With r²SCANh, of the electrons alone, at long wavelengths, we obtain for Sr2Ge3O8 [C2/m] a double refraction of 0.071 and an index of refraction (n) of 1.813.

Calculations on Sr2Ti3O8 [Cmm2] with r²SCANh, of the electrons alone, at long wavelengths yield a double refraction of 0.010 and an index of refraction (n) of 2.220.

Calculations on Sc3Ga5O12 [Ia-3d] with HSE06+D3, of the electrons alone, at long wavelengths yield a double refraction of 0.000 and an index of refraction (n) of 1.974.

With r²SCANh, of the electrons alone, at long wavelengths, we obtain for SrErAl3SiO3N4 [P6_3mc] a double refraction of 0.047 and an index of refraction (n) of 1.970.

With r²SCAN+U, of the electrons alone, at long wavelengths, we obtain for Ba3MoO6 [P21/c] a double refraction of 0.022 and an index of refraction (n) of 2.104.

Calculations on ordered ZnSe0.5S0.5 [P-4m2] with r²SCANh, of the electrons alone, at long wavelengths yield a double refraction of 0.001 and an index of refraction (n) of 2.371.

With r²SCANh, of the electrons alone, at long wavelengths, we obtain for SrCaLaBiO6 [P21] a double refraction of 0.034 and an index of refraction (n) of 1.983.

With HSE06, of the electrons alone, at long wavelengths, we obtain for Ca3Mg5Si8O24 [P1] a double refraction of 0.029 and an index of refraction (n) of 1.656.

Calculations on Sc4V2O9 [P-3c1] with HSE06, on the structure from r²SCAN+U, of the electrons alone, at long wavelengths yield a double refraction of 0.072 and an index of refraction (n) of 2.101.

Calculations on FeSbO4 [Cmmm] with HSE06, on the structure from r²SCAN+U, of the electrons alone, at long wavelengths yield a double refraction of 0.191 and an index of refraction (n) of 2.158.

Calculations on Tm2Te4O11 [C2/c] with r²SCANh, of the electrons alone, at long wavelengths yield a double refraction of 0.272 and an index of refraction (n) of 2.059.

With r²SCANh, of the electrons alone, at long wavelengths, we obtain for SrIn2Se4 [Fddd] a double refraction of 0.322 and an index of refraction (n) of 2.388.

With HSE06, of the electrons alone, at long wavelengths, we obtain for LiLa2NbO6 [P2_1/c] a double refraction of 0.045 and an index of refraction (n) of 2.067.

Calculations on InPS4 [I-4] with B3LYP, of the electrons alone, at long wavelengths yield a double refraction of 0.063 and an index of refraction (n) of 2.151. In experiments on it, the refractive index is 2.5125 (at 508.6 nm, along c).

With HSE06, of the electrons alone, at long wavelengths, we obtain for Si7C [P-43m] a double refraction of 0.000 and an index of refraction (n) of 3.427.

Calculations on Zn2GeS4 [I-42m] with r²SCAN, of the electrons alone, at long wavelengths yield a double refraction of 0.045 and an index of refraction (n) of 2.334.